Calculations on Ru at the Σ5 CSL twist boundary on the (001) plane of fcc Rh (substituting for Rh, 1.38 solute atoms per nm²) with DFT-r2SCAN yield a shortest Ru-Rh distance of 2.61 Å, a Bader charge of the Ru solute of 0.25 e and an expansion normal to the boundary, relative to the clean one of -0.01 Å.